crystal & system & functional & remark & segregation energy from layer 6 to layer 4, negative if favorable [eV] \\
\hline
clean GaN(0001) 2x2, Ga adatom model & neutral As atom on N's site, A = 1.05 nm² per surface cell & HSE06-D3(BJ)//r²SCAN+rVV10 & r2SCAN+rVV10 missed its lab check; includes a rearrangement of the surface & -0.56 \\
GaN(0001)-(2×2):H with N adatoms & neutral S atom on N's site, A = 1.05 nm² per surface cell & HSE06-D3(BJ)//r²SCAN+rVV10 & r2SCAN+rVV10 missed its lab check; may include the trapping of the dopant's carrier; the polar slab has an unscreened field & -0.44 \\
clean GaAs(001)-β2(2×4) & neutral Si atom on Ga's site, A = 2.55 nm² per surface cell & r²SCAN+rVV10 & this method missed its lab check; includes a rearrangement of the surface; the reference has a trapped carrier, so it depends on that one's depth & -0.23 \\